Calculated properties

crystal & space group & functional & result & measured \\
\hline
tetragonal thorium oxytelluride & P4/nmm & Boltzmann equation in r2SCAN+rVV10 & wave-like tunneling fraction of the lattice thermal conductivity at room temperature from the Boltzmann transport equation with r2SCAN 3.00 %; r2SCAN Boltzmann-transport lattice thermal conductivity anisotropy (highest/lowest direction) at room temperature 2.83; lowest directional κ_L at room temperature (r2SCAN, phonon BTE) 2.39 W/(m K); r2SCAN Boltzmann-equation mean phonon linewidth relative to frequency at room temperature 1.70 %; r2SCAN BTE lattice thermal conductivity at room temperature, averaged over x, y and z 5.32 W/(m K) & - \\
ferroelectric lithium niobate & R3c & Boltzmann equation in r2SCAN & wave-like tunneling fraction of the lattice thermal conductivity at room temperature from the Boltzmann transport equation with r2SCAN 10.00 %; r2SCAN Boltzmann-transport lattice thermal conductivity anisotropy (highest/lowest direction) at room temperature 1.35; lowest directional κ_L at room temperature (r2SCAN, phonon BTE) 4.09 W/(m K); r2SCAN Boltzmann-equation mean phonon linewidth relative to frequency at room temperature 3.00 %; r²SCAN-calculated mean κ_ph at room temperature 4.58 W/(m K) & thermal conductivity = 4.6 W/(m K) \\
monoclinic sodium orthoantimonate & P2/c & Boltzmann equation in r2SCAN+rVV10 & wave-like tunneling fraction of the lattice thermal conductivity at room temperature from the Boltzmann transport equation with r2SCAN 9.36 %; r2SCAN Boltzmann-transport lattice thermal conductivity anisotropy (highest/lowest direction) at room temperature 1.56; lowest directional κ_L at room temperature (r2SCAN, phonon BTE) 3.05 W/(m K); r2SCAN Boltzmann-equation mean phonon linewidth relative to frequency at room temperature 2.39 %; r²SCAN+rVV10 κ_l,avg at room temperature 3.92 W/(m K) & - \\
tetragonal ordered CdSn0.5Ge0.5P2 & I-4 & Boltzmann equation in r2SCAN+rVV10 & wave-like tunneling fraction of the lattice thermal conductivity at room temperature from the Boltzmann transport equation with r2SCAN 0.39 %; r2SCAN Boltzmann-transport lattice thermal conductivity anisotropy (highest/lowest direction) at room temperature 1.10; lowest directional κ_L at room temperature (r2SCAN, phonon BTE) 12.60 W/(m K); r2SCAN Boltzmann-equation mean phonon linewidth relative to frequency at room temperature 0.56 %; r²SCAN+rVV10 κ_l,avg at room temperature 13.5 W/(m K) & - \\
In2TeO6 & P321 & Boltzmann equation in r2SCAN & wave-like tunneling fraction of the lattice thermal conductivity at room temperature from the Boltzmann transport equation with r2SCAN 4.70 %; r2SCAN Boltzmann-transport lattice thermal conductivity anisotropy (highest/lowest direction) at room temperature 1.05; lowest directional κ_L at room temperature (r2SCAN, phonon BTE) 8.16 W/(m K); r2SCAN Boltzmann-equation mean phonon linewidth relative to frequency at room temperature 1.16 %; r²SCAN-calculated mean κ_ph at room temperature 8.3 W/(m K) & - \\
orthorhombic Ta3AgO8 & Ibam & Boltzmann equation in r2SCAN & wave-like tunneling fraction of the lattice thermal conductivity at room temperature from the Boltzmann transport equation with r2SCAN 24.56 %; r2SCAN Boltzmann-transport lattice thermal conductivity anisotropy (highest/lowest direction) at room temperature 1.40; lowest directional κ_L at room temperature (r2SCAN, phonon BTE) 2.73 W/(m K); r2SCAN Boltzmann-equation mean phonon linewidth relative to frequency at room temperature 3.27 %; r2SCAN BTE lattice thermal conductivity at room temperature, averaged over x, y and z 3.13 W/(m K); mean phonon thermal conductivity κ_ph at room temperature and 20 nm grain size calculated with the r2SCAN functional 2.39 W/(m K) & - \\
trigonal MnBaTeO6 & P312 & Boltzmann equation in r2SCAN & wave-like tunneling fraction of the lattice thermal conductivity at room temperature from the Boltzmann transport equation with r2SCAN 1.82 %; r2SCAN Boltzmann-equation mean phonon linewidth relative to frequency at room temperature 0.90 % & - \\
HgCd4Te5 & R3m & Boltzmann equation in r2SCAN+rVV10 & wave-like tunneling fraction of the lattice thermal conductivity at room temperature from the Boltzmann transport equation with r2SCAN 7.73 %; r2SCAN Boltzmann-transport lattice thermal conductivity anisotropy (highest/lowest direction) at room temperature 1.49; lowest directional κ_L at room temperature (r2SCAN, phonon BTE) 1.03 W/(m K); r2SCAN Boltzmann-equation mean phonon linewidth relative to frequency at room temperature 4.28 %; r2SCAN BTE lattice thermal conductivity at room temperature, averaged over x, y and z 1.36 W/(m K) & - \\
orthorhombic distrontium cerate & Pbam & Boltzmann equation in r2SCAN & wave-like tunneling fraction of the lattice thermal conductivity at room temperature from the Boltzmann transport equation with r2SCAN 4.65 %; r2SCAN Boltzmann-transport lattice thermal conductivity anisotropy (highest/lowest direction) at room temperature 1.54; lowest directional κ_L at room temperature (r2SCAN, phonon BTE) 5.26 W/(m K); r2SCAN Boltzmann-equation mean phonon linewidth relative to frequency at room temperature 2.33 %; r2SCAN BTE lattice thermal conductivity at room temperature, averaged over x, y and z 6.27 W/(m K) & - \\
monoclinic Al2Ga2GeO8 & C2/m & Boltzmann equation in r2SCAN & wave-like tunneling fraction of the lattice thermal conductivity at room temperature from the Boltzmann transport equation with r2SCAN 1.48 %; r2SCAN Boltzmann-transport lattice thermal conductivity anisotropy (highest/lowest direction) at room temperature 2.63; lowest directional κ_L at room temperature (r2SCAN, phonon BTE) 13.43 W/(m K); r2SCAN Boltzmann-equation mean phonon linewidth relative to frequency at room temperature 0.96 %; r2SCAN BTE lattice thermal conductivity at room temperature, averaged over x, y and z 22.36 W/(m K); mean phonon thermal conductivity κ_ph at room temperature and 20 nm grain size calculated with the r2SCAN functional 6.78 W/(m K) & - \\
cristobalite-like boron phosphate & - & Boltzmann equation in r2SCAN & wave-like tunneling fraction of the lattice thermal conductivity at room temperature from the Boltzmann transport equation with r2SCAN 0.40 %; r2SCAN Boltzmann-transport lattice thermal conductivity anisotropy (highest/lowest direction) at room temperature 1.15; κ_lat along the lowest-conductivity axis (T = 300 K, r²SCAN) 47.9 W/(m K); r2SCAN Boltzmann-equation mean phonon linewidth relative to frequency at room temperature 0.64 %; r2SCAN BTE lattice thermal conductivity at room temperature, averaged over x, y and z 52.64 W/(m K) & - \\
BeCdGe2As4 & I-4 & Boltzmann equation in r2SCAN & wave-like tunneling fraction of the lattice thermal conductivity at room temperature from the Boltzmann transport equation with r2SCAN 0.32 %; r2SCAN Boltzmann-transport lattice thermal conductivity anisotropy (highest/lowest direction) at room temperature 1.26; lowest directional κ_L at room temperature (r2SCAN, phonon BTE) 12.08 W/(m K); r2SCAN Boltzmann-equation mean phonon linewidth relative to frequency at room temperature 0.57 %; r2SCAN BTE lattice thermal conductivity at room temperature, averaged over x, y and z 14.20 W/(m K); mean phonon thermal conductivity κ_ph at room temperature and 20 nm grain size calculated with the r2SCAN functional 2.57 W/(m K) & - \\
trigonal Ga2Mg2S5 & P-3m1 & Boltzmann equation in r2SCAN+rVV10 & wave-like tunneling fraction of the lattice thermal conductivity at room temperature from the Boltzmann transport equation with r2SCAN 1.84 %; r2SCAN Boltzmann-transport lattice thermal conductivity anisotropy (highest/lowest direction) at room temperature 9.48; lowest directional κ_L at room temperature (r2SCAN, phonon BTE) 1.49 W/(m K); r2SCAN Boltzmann-equation mean phonon linewidth relative to frequency at room temperature 1.35 %; average lattice thermal conductivity at room temperature (r2SCAN, dispersion-corrected for layered and chain structures) 9.94 W/(m K) & - \\
tetragonal ordered MgSn0.5Si0.5As2 & I-4 & Boltzmann equation in r2SCAN & wave-like tunneling fraction of the lattice thermal conductivity at room temperature from the Boltzmann transport equation with r2SCAN 0.39 %; r2SCAN Boltzmann-transport lattice thermal conductivity anisotropy (highest/lowest direction) at room temperature 1.01; lowest directional κ_L at room temperature (r2SCAN, phonon BTE) 14.23 W/(m K); r2SCAN Boltzmann-equation mean phonon linewidth relative to frequency at room temperature 0.64 %; r²SCAN-calculated mean κ_ph at room temperature 14.3 W/(m K) & - \\
tetragonal AgLaOSe & P4/nmm & Boltzmann equation in r2SCAN & wave-like tunneling fraction of the lattice thermal conductivity at room temperature from the Boltzmann transport equation with r2SCAN 8.98 %; r2SCAN Boltzmann-transport lattice thermal conductivity anisotropy (highest/lowest direction) at room temperature 4.31; lowest directional κ_L at room temperature (r2SCAN, phonon BTE) 0.54 W/(m K); r2SCAN Boltzmann-equation mean phonon linewidth relative to frequency at room temperature 7.17 %; r2SCAN BTE lattice thermal conductivity at room temperature, averaged over x, y and z 1.73 W/(m K) & - \\
cubic ordered Mg0.75Zn0.25Te & P-43m & Boltzmann equation in r2SCAN & wave-like tunneling fraction of the lattice thermal conductivity at room temperature from the Boltzmann transport equation with r2SCAN 0.99 %; r2SCAN Boltzmann-transport lattice thermal conductivity anisotropy (highest/lowest direction) at room temperature 1.00; κ_lat along the lowest-conductivity axis (T = 300 K, r²SCAN) 11.7 W/(m K); r2SCAN Boltzmann-equation mean phonon linewidth relative to frequency at room temperature 0.91 %; r2SCAN BTE lattice thermal conductivity at room temperature, averaged over x, y and z 11.65 W/(m K) & - \\
chalcopyrite copper aluminum ditelluride & - & Boltzmann equation in r2SCAN & wave-like tunneling fraction of the lattice thermal conductivity at room temperature from the Boltzmann transport equation with r2SCAN 1.13 %; r2SCAN Boltzmann-transport lattice thermal conductivity anisotropy (highest/lowest direction) at room temperature 1.01; κ_lat along the lowest-conductivity axis (T = 300 K, r²SCAN) 9.80 W/(m K); r2SCAN Boltzmann-equation mean phonon linewidth relative to frequency at room temperature 1.07 %; r2SCAN BTE lattice thermal conductivity at room temperature, averaged over x, y and z 9.85 W/(m K) & thermal conductivity = 0.032 W/(cm K) (chalcopyrite) \\
rhombohedral Bi2CaSe4 & R-3m & Boltzmann equation in r2SCAN+rVV10 & wave-like tunneling fraction of the lattice thermal conductivity at room temperature from the Boltzmann transport equation with r2SCAN 5.99 %; r2SCAN Boltzmann-transport lattice thermal conductivity anisotropy (highest/lowest direction) at room temperature 3.44; lowest directional κ_L at room temperature (r2SCAN, phonon BTE) 0.92 W/(m K); r2SCAN Boltzmann-equation mean phonon linewidth relative to frequency at room temperature 2.32 %; r2SCAN BTE lattice thermal conductivity at room temperature, averaged over x, y and z 2.41 W/(m K) & - \\
monoclinic ScBiS3 & P21/m & Boltzmann equation in r2SCAN+D4 & wave-like tunneling fraction of the lattice thermal conductivity at room temperature from the Boltzmann transport equation with r2SCAN 3.40 %; r2SCAN BTE lattice thermal conductivity at room temperature, averaged over x, y and z 4.46 W/(m K); mode-averaged phonon linewidth normalized by frequency at room temperature in r2SCAN with van der Waals corrections 1.9 %; lowest directional κ_L at room temperature (r2SCAN, phonon BTE) 1.24 W/(m K); ratio of the largest to the smallest principal lattice thermal conductivity at room temperature in r2SCAN with van der Waals interactions 5.52 & - \\
triclinic ZrSr4N4 & P-1 & Boltzmann equation in r2SCAN & wave-like tunneling fraction of the lattice thermal conductivity at room temperature from the Boltzmann transport equation with r2SCAN 12.86 %; r2SCAN Boltzmann-transport lattice thermal conductivity anisotropy (highest/lowest direction) at room temperature 1.22; lowest directional κ_L at room temperature (r2SCAN, phonon BTE) 2.71 W/(m K); r2SCAN Boltzmann-equation mean phonon linewidth relative to frequency at room temperature 3.02 %; r2SCAN BTE lattice thermal conductivity at room temperature, averaged over x, y and z 2.99 W/(m K) & - \\
tetragonal Sn2CdBeP4 & I-4 & Boltzmann equation in r2SCAN+rVV10 & wave-like tunneling fraction of the lattice thermal conductivity at room temperature from the Boltzmann transport equation with r2SCAN 0.28 %; r2SCAN Boltzmann-transport lattice thermal conductivity anisotropy (highest/lowest direction) at room temperature 1.10; lowest directional κ_L at room temperature (r2SCAN, phonon BTE) 17.52 W/(m K); r2SCAN Boltzmann-equation mean phonon linewidth relative to frequency at room temperature 0.56 %; r2SCAN BTE lattice thermal conductivity at room temperature, averaged over x, y and z 18.70 W/(m K) & - \\
rhombohedral MgPr2GeO6 & R-3 & Boltzmann equation in r2SCAN & wave-like tunneling fraction of the lattice thermal conductivity at room temperature from the Boltzmann transport equation with r2SCAN 15.00 %; r2SCAN Boltzmann-transport lattice thermal conductivity anisotropy (highest/lowest direction) at room temperature 1.42; lowest directional κ_L at room temperature (r2SCAN, phonon BTE) 2.30 W/(m K); r2SCAN Boltzmann-equation mean phonon linewidth relative to frequency at room temperature 3.60 %; r2SCAN BTE lattice thermal conductivity at room temperature, averaged over x, y and z 2.62 W/(m K); mean phonon thermal conductivity κ_ph at room temperature and 20 nm grain size calculated with the r2SCAN functional 1.89 W/(m K) & - \\
hexagonal lithium peroxide & - & Boltzmann equation in r2SCAN & wave-like tunneling fraction of the lattice thermal conductivity at room temperature from the Boltzmann transport equation with r2SCAN 8.07 %; r2SCAN Boltzmann-transport lattice thermal conductivity anisotropy (highest/lowest direction) at room temperature 1.28; lowest directional κ_L at room temperature (r2SCAN, phonon BTE) 5.70 W/(m K); r2SCAN Boltzmann-equation mean phonon linewidth relative to frequency at room temperature 3.98 %; r²SCAN-calculated mean κ_ph at room temperature 6.75 W/(m K) & - \\
cubic ordered Mg0.25Cd0.75S & P-43m & Boltzmann equation in r2SCAN+rVV10 & wave-like tunneling fraction of the lattice thermal conductivity at room temperature from the Boltzmann transport equation with r2SCAN 1.74 %; r2SCAN Boltzmann-transport lattice thermal conductivity anisotropy (highest/lowest direction) at room temperature 1.00; lowest directional κ_L at room temperature (r2SCAN+vdW) 7.80 W/(m K); r2SCAN Boltzmann-equation mean phonon linewidth relative to frequency at room temperature 1.27 %; r2SCAN BTE lattice thermal conductivity at room temperature, averaged over x, y and z 7.79 W/(m K) & - \\